We ran r2SCAN+rVV10//rev-vdW-DF2 on the reaction cyclo[CCCCHCHCH]* → CCHCHCHCC* on Ru(10-15) (remark: the same calculation in rev-vdW-DF2 missed its lab check; no saddle, as the path falls straight to the products) and found that its proposed-path barrier height above the adsorbed initial state is 0.52 eV.
When CH2CC adsorbed on Ir(211) is calculated with RPBE//rev-vdW-DF2 (remark: the same calculation in rev-vdW-DF2 missed its lab check), the reaction energy of formation from gaseous CH$_{4}$ and gaseous H$_{2}$ is 3.41 eV.
We ran HSE06 on the complex formed by chlorine in an interstitial position and substitutional sulfur (Cl$_{\mathrm{i}}$–S$_{\mathrm{Si}}$) in elemental silicon (charge 0, spin 1/2, about Cs symmetry, nucleus: Cl with 1 Si at 2.09 Å, part of the defect, 2.76 Å from the atom with the most spin) (remark: the isotropic part lacks core polarization; in a test radical the isotropic part was over 25% off the all-electron value) and found that its ³⁵Cl isotropic hyperfine coupling constant is 81.4 MHz and its A$_{aniso}$(³⁵Cl) (A∥ = A$_{iso}$ + 2A_aniso) is -1.86 MHz.
We ran r2SCAN ΔSCF on r2SCAN+rVV10 geometries on a surface O atom (bonded to Al, and to P of the adsorbate; accepting an H bond from O; 0.3 Å above the adsorbate-free surface's top heavy atom) beside reacted PCl3 (split into Cl2P (on O) and HCl (with H from the slab, with no bond to the surface)) on hydroxylated (0001) surface of α-Al$_{2}$O$_{3}$ with a bridging OH density of 15.3 nm⁻² (surface coverage 0.73 nm⁻²) (remark: its lab check passed, but had no case like this; other products may be lower) and found that its O 1s XPS peak position on a binding-energy scale zeroed at the adsorbate-free surface's vacuum level and calibrated with one measured line is 535.98 eV, its O 1s binding energy shift relative to the substrate peak is 1.74 eV, its initial-state O 1s chemical shift referenced to the substrate signal is 1.81 eV and its final-state (screening) contribution to the O 1s binding energy shift from the substrate line is -0.07 eV.
When the gas-phase ion-pair dissociation e⁻ + SiH$_{2}$Cl → SiH$_{2}$⁺ + Cl⁻ + e⁻ is calculated with r2SCAN-D4//ωB97X-D3(BJ) (remark: not checked against measurements), the thermodynamic energy threshold E$_{thr}$ at 0 K is 9.34 eV.
When the transition state for S diffusion into Al(111) (between the most stable adsorbed and absorbed (≤ 2.15 Å deep) states of S, at 2.0 atoms/nm²) is calculated with rev-vdW-DF2, the frequency ν of the softer of the two S vibrations perpendicular to the diffusion path, host held fixed is 132 cm-1 and the S vibrational frequency (higher of two transverse modes, frozen lattice) is 242 cm-1.
When a free-standing TiO$_{2}$(100) thin film (rutile, P42/mnm, 6 cation layers) (clean slab) is calculated with r2SCAN+rVV10 (remark: not checked against measurements), the cation layer 1 effective coordination number (layers numbered from the surface, mean of top and bottom) is 4.5, the cation layer 2 effective coordination number (layers numbered from the surface, mean of top and bottom) is 5.7 and the cation layer 3 effective coordination number (layers numbered from the surface, mean of top and bottom) is 5.8.
When Sc on In's site in ZnInGaO4 in R3m (ordered model, neutral, 1e20 defects/cm³) is calculated with PBEsol (partly with r2SCAN force constants) + T-matrix and Boltzmann transport (remark: the same calculation in r2SCAN missed its lab check; the real, disordered material conducts heat much less well), the 300 K lattice thermal conductivity k$_{⊥c}$ is 24.1 W/(m·K) and the κ$_{L}$ ∥ c at 300 K is 17.9 W/(m·K).
When a Zn atom (bonded to 4 O; to 5 O without the defect; 3.62 Å from the defect) at interstitial H (charge -1; as H on metal; nearest metals Zn at 1.6 Å, In at 2.1 Å, In at 3.1 Å, In at 3.6 Å and Zn at 3.6 Å) in amorphous ternary oxide containing indium and zinc in a mole ratio of 2 to 1 is calculated with LAK on r2SCAN geometries (remark: such values missed their lab check; a learned potential made the glass; usually not the lowest form at this charge), the ⁶⁷Zn NMR quadrupolar coupling parameter C_Q is 31.7 MHz.
When antisite disorder in MoSi2 in I4/mmm (long-range order parameter 0.90, where 1 is ordered and 0 random, atoms at rest, averaged over directions) is calculated with LDA + Kubo-Greenwood on PBEsol geometries (remark: not checked against measurements; the true value may be far higher, owing to localization; the host has few or slow carriers, so it may be off severalfold; run without spin, though such a defect may be magnetic), the ρ$_{0}$ is 419 micro-ohm cm.
We ran r2SCAN with semicore states on the 28 Ga atoms in amorphous indium gallium zinc oxide with an atomic ratio of In:Ga:Zn = 2:2:1 (quenched structure 6, no defects) (remark: such values missed their lab check; a learned potential made the glass) and found that its mean absolute ⁷¹Ga NQCC (C_Q) over all Ga nuclei is 17.6 MHz, its site-averaged magnitude of the ⁷¹Ga NMR quadrupolar coupling C_Q (19 sites with 4 O in the first coordination shell) is 17.9 MHz and its site-averaged magnitude of the ⁷¹Ga NMR quadrupolar coupling C_Q (9 sites with 5 O in the first coordination shell) is 17.0 MHz.
We ran r2SCAN+rVV10 on one H2O molecule in 7 at.% F-doped silica glass (SiOF) modeled as Si$_{36}$F$_{8}$O$_{68}$ (TS geometry at one supercell's bottleneck, ringed by 8 Si and 8 O atoms and centred 2.32 Å from the nearest atom of the empty host, with a closest H–O contact of 1.85 Å) (remark: the glass is a bond-switching model) and found that its harmonic vibrational frequency of the guest's 7th highest mode with the glass atoms frozen is 250 cm-1 and its harmonic vibrational frequency of the guest's 8th highest mode with the glass atoms frozen is 140 cm-1.
When a free-standing 0.85 nm thick (100) film of TiN in Fm-3m (4 atomic layers, 300 K, current along [011]) is calculated with PBEsol on rescaled r2SCAN geometries (remark: not checked against measurements), the ballistic conductance per unit width is 14.0 G₀/nm, the specific ballistic conductance G$_{b}$/A is 1.29 ×10¹⁵ S/m², the specific ballistic conductance (G/A) divided by its bulk value is 1.02 and the CRTA conductivity divided by the bulk value at identical τ is 0.859.
When monoclinic P21/c HfO$_{2}$ doped with 25% Sn on the cation sites (unstressed, disorder represented by a single Hf$_{24}$Sn$_{8}$O$_{64}$ quasirandom cell) is calculated with HSE06 (remark: not checked against measurements), the direction-averaged optical permittivity is 4.22.
When intermetallic LuAg$_{4}$ in I4/m (cell and coordinates from the r²SCAN meta-GGA) is calculated with r2SCAN + Boltzmann transport with a constant mean free path (remark: this method missed its lab check), the apparent carrier density 1/(e·abs(⟨R$_{H}$⟩)) at 295 K is 2.90 ×10²² cm⁻³ and the μ$_{Hall}$/ℓ (T = 295 K, MFP ℓ in nm) is 1.37 cm² V⁻¹ s⁻¹.
When a bilayer of α-In2Se3-type In2S3 (fourfold side up) on α-In2Se3-type In2S3 (fourfold side down) midway between AbBcA BaCcB and AbBcA CbAaC stacking (site letters run upward, cations lowercase and anions uppercase, external field D/ε0 measured along the upward surface normal, nuclei fixed) is calculated with LDA (remark: not checked against measurements), the energy relative to AbBcA BaCcB stacking at 2 V/nm is 22.88 meV per unit cell.
When gaseous IrO2F (name: fluorodioxoiridium) is calculated with B2GP-PLYP-D3(BJ)//ωB97X-D3(BJ) (remark: not checked against measurements), the vertical electron affinity is 1.89 eV, the electron affinity (adiabatic) is 2.35 eV and the vertical photodetachment energy of the anion is 3.33 eV.
We ran r2SCAN-D4//ωB97X-D3(BJ) on the gas-phase ion-pair dissociation e⁻ + MoF(OH) → Mo(OH)⁺ + F⁻ + e⁻ (remark: not checked against measurements) and found that its thermodynamic energy threshold E$_{thr}$ at 0 K is 9.86 eV.
When a Ga atom (bonded to 5 O; to 4 O without the defect; 3.20 Å from the defect) at an O vacancy (charge 0; the missing O was bonded to 1 Ga and 3 Zn; nearest metals Zn at 1.5 Å, Zn at 1.6 Å, Zn at 1.9 Å, Ga at 2.6 Å and Zn at 3.1 Å) in amorphous In-Ga-Zn oxide (In:Ga:Zn = 1:3:6) is calculated with r2SCAN (remark: not checked against measurements; a learned potential made the glass; includes a lasting rearrangement of the glass; with the core hole its sign may differ), the Ga 1s binding energy shift in the initial-state approximation, relative to the Ga mean in the pristine film is 0.40 eV and the initial-state Ga 1s core-level binding energy shift relative to the same atom in the defect-free structure is 0.14 eV.
We ran LAK on r2SCAN geometries on an In atom (neighbours O at 2.10, 2.14, 2.16 and 2.17 Å; nearest metal Ga at 2.98 Å; 1.85 Å from the defect) at an O vacancy (charge +1; the missing O was bonded to 1 In and 2 Ga; nearest metals Ga at 1.7 Å, In at 1.8 Å, Ga at 2.8 Å, Zn at 3.3 Å and Ga at 3.4 Å) in amorphous indium gallium zinc oxide with an atomic ratio of In:Ga:Zn = 1:2:1 (remark: not checked against measurements; a learned potential made the glass; the isotropic part lacks core polarization; this form is never the stable one in HSE06) and found that its isotropic hyperfine interaction with the indium-115 nucleus is 2148 MHz, its principal value of A(¹¹⁵In) with the smallest magnitude is 2080 MHz, its ¹¹⁵In A-tensor principal value (middle by absolute value) is 2083 MHz and its ¹¹⁵In A-tensor principal value (largest by absolute value) is 2280 MHz.
We ran r2SCAN ΔSCF on an In atom (neighbours O at 2.11, 2.14, 2.14, 2.16 and 2.35 Å; nearest metal Ga at 2.97 Å; 2.27 Å from the defect) at an O vacancy (charge +2; the missing O was bonded to 1 In, 1 Ga and 1 Zn; nearest metals Zn at 1.7 Å, Ga at 2.0 Å, In at 2.3 Å, Ga at 2.6 Å and Ga at 2.8 Å) in amorphous In-Ga-Zn oxide (In:Ga:Zn = 1:3:2) (remark: not checked against measurements; a learned potential made the glass; without the cell's charged background, about 0.2 eV higher per unit of positive charge) and found that its In 3d core-level shift (CLS) from the mean In binding energy in the pristine film is 0.81 eV.
When an H atom (neighbours Ga at 1.61 Å (which has 3 O), Ga at 1.79 Å (4 O); nearest O at 2.48 and 2.49 Å) at an O vacancy holding one H (charge 0; as H on metal; the missing O was bonded to 2 Ga and 1 Zn; nearest metals In at 1.9 Å, Zn at 2.2 Å, Ga at 2.7 Å, In at 3.0 Å and Ga at 3.1 Å) in amorphous indium gallium zinc oxide with an atomic ratio of In:Ga:Zn = 1:1:2 is calculated with HSE06 on r2SCAN geometries (remark: a learned potential made the glass; it may ionize in a larger cell; this form is never the stable one in HSE06), the l = 0 component of the spin population in the atom's PAW augmentation sphere is 0.001 electrons.
We ran RPBE//rev-vdW-DF2 on CH3 adsorbed on Al-terminated θ-CuAl2(001) precovered with 6.8 CH3 per nm² (simulation cell of 1.46 nm² in the surface plane) (remark: the same calculation in rev-vdW-DF2 missed its lab check on clean surfaces; the surface itself rearranges) and found that its E$_{ads}$ (negative if bound) is -1.01 eV and its change in E$_{ads}$ with respect to the pristine surface (positive = less strongly bound) is 0.93 eV.
We ran r2SCAN on an extra Cl atom in amorphous Ru50Ta50 (in one cell, at the most stable site, with nearby atoms Ta 2.41, Ta 2.45, Ru 2.48, Ta 2.53, Ta 2.57, Ta 2.66 Å away, without zero-point energy) (remark: not checked against measurements; a learned potential made the glass) and found that its solution energy per atom at the most stable site relative to Cl$_{2}$ gas is 0.76 eV.